{"compound": "CsGeO6Cl", "space_group": "No. 149", "method": "HSE06 hybrid DFT", "computed band gap Eg [eV]": 4.20}
{"compound": "FeMn3Ni3", "space_group": "No. 160", "system": "-1.6% [0001] uniaxial strain", "method": "PET-MAD-S 1.6 (machine-learned potential)", "cell volume per atom [Å3/atom]": 10.2}
{"compound": "LiY2Cu2", "space_group": "No. 127", "system": "under an applied pressure of 2 GPa", "method": "HSE06 hybrid DFT", "remark": "doubtful", "density of states within about 0.2 eV of the Fermi energy [states/eV per atom]": 0.715}
{"compound": "ordered GeSe0.25Te0.75", "space_group": "No. 26", "system": "under biaxial strain of +1.5% in the (001) plane", "method": "r2SCAN+rVV10", "distance from selenium to the furthest atom in its first coordination sphere [Å]": 2.671, "perpendicular strain ε⊥ along the (001) normal [%]": 0.091}